## orthorhombic GaSbO₄ (gallium antimonate) (Cmmm)
r2SCAN results
Wulff-averaged surface energy: 1.17 J/m2
relative area of the most exposed facet family in the Wulff construction: 52 %
flatness of the equilibrium crystal habit: 2.405
elongation of the Wulff polyhedron: 1.14
degree of sphericity of the equilibrium crystal habit: 0.80
ΔE_f (5 nm particle): -1.676 eV per atom

## rhombohedral C₃Mo₂Zr₂ (R3̄m)
r2SCAN results
Wulff-averaged surface energy: 1.88 J/m2
relative area of the most exposed facet family in the Wulff construction: 57 %
flatness of the equilibrium crystal habit: 1
elongation of the Wulff polyhedron: 1.1
degree of sphericity of the equilibrium crystal habit: 0.85
ΔE_f (5 nm particle): -0.372 eV per atom